Calculated properties

| Formula | Symmetry | Functional | Result |
|---|---|---|---|
| Ba2Ag3P4 | Ibam | DFT-r2SCAN | interband ε2 (3 eV) 9.1; interband ε2 (5 eV) 7.6 |
| Heusler Rh2CuSn | Fm-3m | DFT-r2SCAN | interband ε2 (3 eV) 10; interband ε2 (5 eV) 5.0 |
| Br9 Ca1 Cs3 In2 | No. 164 | r2SCAN+rVV10 | interband ε2 (0.5 eV) 11; interband ε2 (0.75 eV) 8.4; interband ε2 (1 eV) 3.8; interband ε2 (1.25 eV) 1.6; interband ε2 (1.5 eV) 1.1; interband ε2 (2 eV) 0.85 |
| Ba1 P2 Pd3 | No. 12 | DFT-r2SCAN | interband ε2 (0.5 eV) 70; interband ε2 (0.75 eV) 44; interband ε2 (1 eV) 34; interband ε2 (1.25 eV) 25; interband ε2 (1.5 eV) 17; interband ε2 (2 eV) 10 |
| Cu2 Sc2 Sn1 | No. 65 | DFT-r2SCAN | interband ε2 (3 eV) 13; interband ε2 (5 eV) 9.1 |
| C1 Ge2 La2 Sc2 | No. 139 | DFT-r2SCAN | interband ε2 (0.5 eV) 19; interband ε2 (0.75 eV) 19; interband ε2 (1 eV) 15; interband ε2 (1.25 eV) 22; interband ε2 (1.5 eV) 23; interband ε2 (2 eV) 13 |
| Ni2 Sn1 Sr1 | No. 51 | DFT-r2SCAN | interband ε2 (0.5 eV) 86; interband ε2 (0.75 eV) 52; interband ε2 (1 eV) 30; interband ε2 (1.25 eV) 23; interband ε2 (1.5 eV) 15; interband ε2 (2 eV) 13 |
| Ru2 Zr3 | No. 123 | DFT-r2SCAN | interband ε2 (3 eV) 18; interband ε2 (5 eV) 12 |
| HfGe$_{2}$ (hafnium digermanide) | No. 180 | DFT-r2SCAN | interband ε2 (0.5 eV) 58; interband ε2 (0.75 eV) 29; interband ε2 (1 eV) 32; interband ε2 (1.25 eV) 33; interband ε2 (1.5 eV) 32; interband ε2 (2 eV) 31 |
| Ag1 Au4 Ga2 La1 | No. 166 | DFT-r2SCAN | interband ε2 (0.5 eV) 69; interband ε2 (0.75 eV) 50; interband ε2 (1 eV) 58; interband ε2 (1.25 eV) 43; interband ε2 (1.5 eV) 26; interband ε2 (2 eV) 16 |
| B1 Ir2 Sr1 Zn2 | No. 123 | DFT-r2SCAN | interband ε2 (0.5 eV) 7.9; interband ε2 (0.75 eV) 8.3; interband ε2 (1 eV) 10; interband ε2 (1.25 eV) 14; interband ε2 (1.5 eV) 17; interband ε2 (2 eV) 11 |
| Zr6ZnSn2 | P-62m | DFT-r2SCAN | interband ε2 (0.5 eV) 46; interband ε2 (0.75 eV) 25; interband ε2 (1 eV) 18; interband ε2 (1.25 eV) 26; interband ε2 (1.5 eV) 32; interband ε2 (2 eV) 18 |
| C1 Mg1 Nb1 Sc2 | No. 123 | DFT-r2SCAN | interband ε2 (3 eV) 14; interband ε2 (5 eV) 8.2 |
| Pt3 Sc5 | No. 193 | DFT-r2SCAN | interband ε2 (3 eV) 8.9; interband ε2 (5 eV) 9.6 |
| Y2Cu3InGa4 | P-4m2 | DFT-r2SCAN | interband ε2 (3 eV) 13; interband ε2 (5 eV) 7.5 |
| B2 Ti2 Zn1 | No. 65 | DFT-r2SCAN | interband ε2 (0.5 eV) 26; interband ε2 (0.75 eV) 25; interband ε2 (1 eV) 23; interband ε2 (1.25 eV) 23; interband ε2 (1.5 eV) 21; interband ε2 (2 eV) 18 |